DFT results

An N atom (bonded to O, and to 3 Ti of the surface) of intact adsorbed NO on TiN(111) with a mixed O/OH termination (O:OH = 2:1) filling all sites of the next N layer (adsorption density 1.08 nm⁻²) was studied in PBEsol ΔSCF on r²SCAN+rVV10 geometries (remark: its lab check passed, but had no case like this; an idealized termination; a bond of the surface opens), where its N 1s core-electron binding energy (CEBE) from E_F on a scale anchored to one measured line equals 397.77 eV and its ΔBE(N 1s) vs. the substrate peak equals 0.34 eV.